Formula	Symmetry	System	measured	Method	Remark	Result
Ta$_{4}$C$_{3}$N	Pm$\bar{3}$m	-	-	DFT (r2SCAN)	-	G 213 GPa; Young's modulus of elasticity 530 GPa
Ir2O3	R-3c	no spin	-	hybrid DFT (HSE06)	-	theoretical electronic band gap 2.66 eV
Bi$_{4}$GeSe$_{7}$	P$\bar{3}$m1	-	-	r2SCAN+D4	-	theoretical electronic band gap 0.72 eV
Ba5Hf4TaN10	P4/n	-	-	r2SCAN+rVV10	-	mean atomic volume 17.5 Å3/atom
clinopyroxene MgGeO$_{3}$	-	-	-	a search for surface states (r2SCAN)	may differ on a face or cut of like energy	theoretical in-gap extent of unoccupied surface states below the bulk CBM 0.00 eV; theoretical intrusion of filled surface bands into the bulk gap 0.12 eV; theoretical energy range of the band gap covered by surface states 0.12 eV
Lu$_{2}$Co(SeO$_{4}$)$_{2}$(TeO$_{3}$)$_{2}$	P$\bar{1}$	-	-	r2SCAN+U	-	enthalpy of formation -1.80 eV atom⁻¹
Ca$_{10}$As$_{2}$S$_{7}$	P2$_{1}$/c	-	-	hybrid DFT (HSE06)	-	theoretical min. direct gap 1.86 eV; theoretical fundamental gap including spin–orbit effects 1.85 eV
NiAuSn$_{2}$	P$\bar{3}$m1	-	-	DFT (r2SCAN)	-	enthalpy of formation -0.20 eV atom⁻¹
Sn	Cmcm	-	Sn (grey, Fd-3m): formation enthalpy = -2.1 kJ/mol (relative to white Sn)	r2SCAN+rVV10	-	enthalpy of formation 0.10 eV atom⁻¹
ThRu$_{2}$P$_{2}$	Pnma	-	-	DFT (r2SCAN)	-	enthalpy of formation -1.14 eV atom⁻¹
Hf$_{5}$W$_{3}$O$_{19}$	C2	-	-	DFT (r2SCAN)	-	theoretical electronic band gap 2.83 eV
Ba$_{4}$AgSbTe$_{2}$	P4/mmm	-	-	r2SCAN+rVV10	-	theoretical min. direct gap 0.58 eV
LaPdGa$_{6}$(112)	P4/mmm	-	-	DFT (r2SCAN)	-	work function Φ 4.31 eV
W2Tc3	P42/mnm	(001) surface	-	DFT (r2SCAN)	-	work function Φ 4.67 eV
Na$_{8}$Ta$_{2}$WSe$_{12}$	Cc	-	-	r2SCAN+rVV10	-	bulk elastic modulus 20 GPa
LaGd$_{5}$Al$_{6}$O$_{18}$	P2$_{1}$/m	-	-	hybrid DFT (HSE06)	-	theoretical electronic band gap 6.47 eV
Sr$_{5}$Cu$_{12}$HgSi$_{6}$Se$_{24}$	C2	-	-	DFT (r2SCAN)	-	enthalpy of formation -0.75 eV atom⁻¹
KMg$_{4}$Te$_{4}$I	P2$_{1}$3	-	-	r2SCAN+rVV10	-	net spin moment 0.00 μ_B/atom
CaBiGe(OH)Se3	C2/m	-	-	r2SCAN+rVV10	-	bulk elastic modulus 37 GPa
Ba$_{3}$ScNb$_{3}$O$_{12}$	R$\bar{3}$m	ion: Cu, by: interstitial, directions: 1	-	HSE06 (on a learned potential's structures, which DFT didn't relax again where its forces were small, with any size correction from that potential's own relaxations, and in HSE06's lattice)	-	HSE06 migration barrier of interstitial Cu along the lowest-energy path 3.76 eV
Co3RhSn4	P-62m	neutral Sn vacancy	-	DFT (r2SCAN)	-	change in total supercell magnetisation on introducing a vacancy 0.00 Bohr magnetons
Gd$_{7}$TiV$_{7}$SiO$_{32}$(110)	Fmm2	-	-	DFT (r2SCAN)	-	surface energy 1.47 J/m²
Er3Zn4Si4	P-3m1	-	-	DFT (r2SCAN)	-	mean atomic volume 18.9 Å3/atom
UNiSi$_{2}$(131)	Cmcm	-	-	DFT (r2SCAN)	-	work function Φ 3.90 eV